DFT results

## vacant O site near the interface of SiO₂ on both polar faces of GaN, Ga-face (0001) GaN/a-SiO₂ interface 1, 2.5 Å into the SiO₂
r²SCAN results
remark: one site in one model; the defect moves or rebonds away from this site; the same calculation in HSE06 missed its lab check
ε(+2/0) − E_VBM, GaN: 1.08 eV

## Re + Os system (two neutral atoms in free space), lowest electronic state found, relative to the separated-atom limit
scalar-relativistic PBE0 results
remark: not checked against measurements
pair interaction energy at an interatomic distance of 0.45 Å: 7501.1 eV
pair interaction energy at an interatomic distance of 0.5 Å: 5274.8 eV
pair interaction energy at an interatomic distance of 0.6 Å: 2658.4 eV
pair interaction energy at an interatomic distance of 0.7 Å: 1445.8 eV
pair interaction energy at an interatomic distance of 0.8 Å: 821.1 eV
pair interaction energy at an interatomic distance of 0.9 Å: 478.2 eV

## substitutionally doped 2H-WS₂ (P63/mmc, F on S, site fraction 6.25%, N_F = 2.3×10²¹ cm⁻³), bulk layered crystal, periodic neutral dopants, undoped r2SCAN+rVV10 lattice, site symmetry m, no SOC
LAK on r2SCAN+rVV10 geometries results
remark: not checked against measurements; another form is close in energy, and other methods may prefer it
shift on doping of the fourth-lowest level into which the conduction band edge splits (majority spin): 0.258 eV
spectral weight of the fourth-lowest level into which the conduction band edge splits (majority spin): 22 %

## non-crystalline In–Ga–Zn oxide with [In]:[Ga]:[Zn] = 3:2:1, O atom (bonded to 1 In and 2 Ga at 1.81 to 2.08 Å), quenched, defect-free, sample ID 5
r2SCAN with semicore states results
remark: such values missed their lab check; a learned potential made the glass
¹⁷O C_Q: 5.52 MHz

## cleavage of the Y–O bond by aqueous F⁻ in the YCl₂(H₂O)-OY(OH)₂(H₂O) cluster model of Y₂O₃, plus 3 explicit H2O, etchant conc. 1 M, route beginning with attachment of the incoming group to the metal
PBE0-D3(BJ)/SMD//B3LYP-D4 results
remark: this method missed its lab check; includes the metal's uptake of water; the metal may hold too few waters; forms with a further bridge, which can be much lower, were left out
ΔG(separated reactants → TS2) for Y–O bond cleavage with transfer of hydrogen at 25 °C: -44.5 kJ/mol
Gibbs free energy of the product complex relative to the separated reactants at 25 °C: -62.6 kJ/mol

## GaP (F-43m) with Si on 3.12% of the Ga sites (7.7×10²⁰ cm⁻³), periodic array of neutral dopants, at the undoped r2SCAN lattice, no spin-orbit coupling
TASK on r2SCAN geometries results
remark: not checked against measurements
carrier group velocity at the Fermi surface divided by that of the pristine host band, corrected for the array's zone folding: 0.94
unfolded-band spectral weight at kF: 79 %
Si-derived fraction of the band at the Fermi level EF: 5.0 %
projection of the pristine host band onto the atom the dopant replaces, at the Fermi surface: 1.9 %

## atomistic model 3 of SiO₂ on the (001) surface of silicon, Si atom (bonded to 1 H at 1.49 Å and 3 Si at 2.31 to 2.33 Å; bonded to the added H; 2.1 Å into the Si from the interface) at a Si vacancy with added H (charge 0; spin moment 1 μB; 3.0 Å into the Si from the interface) in a stack
HSE06 results
remark: one small model of the interface; atoms move off their sites
IAO atomic charge of silicon in the electronic ground state: -0.01 e

## orthorhombic palladium monosilicide (space group #62), freestanding 0.56 nm (100) film, 8 atomic layers thick, terminated on each side by Si 0.97 Å above the next Pd plane before relaxation, current in the [001] direction at 300 K
r²SCAN results
remark: not checked against measurements
ballistic conductance divided by width (Gb/W): 3.06 G₀/nm
Sharvin conductance per unit area: 0.423 ×10¹⁵ S/m²
bulk-normalized ballistic conductance per area: 0.927
σ/σ_bulk (same constant τ): 0.392

## near-interfacial silicon vacancy in a SiO₂/Si₀.₇₅Ge₀.₂₅ heterostructure ((110) orientation, Si₀.₇₅Ge₀.₂₅ strained in plane to match silicon), 0.8 Å into Si₀.₇₅Ge₀.₂₅ from interface no. 2, site having 1 O and 3 Si atoms as bonding partners
r²SCAN results
remark: one site in one model; shallow levels aren't counted; includes a wider rearrangement of the stack
thermodynamically stable charge state for all Fermi levels in the Si₀.₇₅Ge₀.₂₅ gap: 0.00 e

## CH₃CH₂I* → CH₃CHI* + H* on Ru(0001) with 3.1 Me-amd per nm², 1.59 nm² cell, Me-amd: N,N'-dimethylacetamidinate
rev-vdW-DF2 results
remark: this method missed its lab check on clean surfaces' barriers; the barrier may be too high, as the path starts above the reactants' lowest state; the clean surface's cell may differ in width; the clean surface's value is doubtful; further bonds break past the saddle
ΔEa,app (covered − clean), with gas-phase reference states: 2.44 eV

## bilayer of GaSe-type GaInSe2 (Se-In-Ga-Se from the bottom) on ZrSe2 in AbC AbbA stacking, atomic planes listed from the bottom, A/B/C for anions, layers strained to share one in-plane unit cell
HSE06 on r2SCAN+rVV10 geometries results
remark: not checked against measurements
VBM at Γ relative to the vacuum level above: -5.989 eV
VBM weight on layer 1 from the bottom: 98 %
VBM weight on layer 2 from the bottom: 2 %
conduction band minimum at M relative to the top vacuum level: -4.665 eV
projected weight of the lowest-energy conduction band state on layer 1 from the bottom: 99 %
projected weight of the lowest-energy conduction band state on layer 2 from the bottom: 1 %

## non-crystalline In–Ga–Zn oxide with [In]:[Ga]:[Zn] = 1:3:2, Ga atom (bonded to 4 O; 3.82 Å from the defect) at an O vacancy with one H 3.6 Å away (charge -1; as H on metal; the missing O was bonded to 1 Ga and 3 Zn; the metals nearest to the vacant site are Zn at 1.2 Å, Ga at 1.6 Å, Zn at 2.4 Å, Ga at 3.0 Å and Ga at 3.5 Å)
r²SCAN results
remark: not checked against measurements; a learned potential made the glass; metals trap two of the electrons, and in HSE06 such forms are almost never as stable as charge +1; without the cell's charged background, about 0.2 eV higher per unit of positive charge; with the core hole its sign may differ
Ga 1s binding energy shift in the initial-state approximation, relative to the Ga mean in the pristine film: -0.15 eV
initial-state gallium 1s core-electron binding energy minus that of the same atom without the defect: 0.00 eV

## cubic rhodium aluminide (space group #221), vacancy-assisted Pd migration, replacing aluminum, with an aluminum-site vacancy as its partner
RPBE on r2SCAN geometries results
remark: not checked against measurements; an upper bound; activation energies built on it missed their lab check
migration barrier in all three dimensions: 2.79 eV
energy of the highest solute–vacancy exchange transition state above the lowest-energy solute–vacancy pair: 1.60 eV

## the aqueous cleavage of the Ge-N bond of GeF3-NH2 (a cluster model of the oxidised surface of a nitride of Ge) by HCl, 3 further explicit waters, etchant at 1 mol/L, its parts already together, associative path
PBE0-D3(BJ)/SMD//B3LYP-D4 results
remark: this method missed its lab check; in ωB97M-V/SMD it lies below a neighboring minimum, so is no barrier from that side
ΔG of TS2 vs. separated reactants (H transfer, 25 °C): -27.4 kJ/mol

## an extra Zr atom in amorphous HfO2, charge +4, mean over cells' lowest sites
r²SCAN results
remark: this method missed its lab check; a learned potential made the glass
first-neighbour distance of the Zr atom: 2.01 Å

## hydroxyl-covered wurtzite-type ZnO(0001) bearing 5.6 bridge-bonded OH groups per square nanometer, O atom (bonded to C, and to 2 Zn of the surface) of intact adsorbed hexafluoroacetylacetone (enol), at a coverage of 0.92/nm²
PBEsol ΔSCF on r2SCAN+rVV10 geometries results
remark: its lab check passed, but had no case like this; the slab has an unscreened polarization field; the slab's own field lowers the top's lines by roughly 0.2 eV against the substrate's; a bond of the surface opens
BE(O 1s) relative to E_vac of the surface prior to adsorption (single-line experimental calibration): 534.62 eV
ΔEB(O 1s) relative to the substrate line: 1.09 eV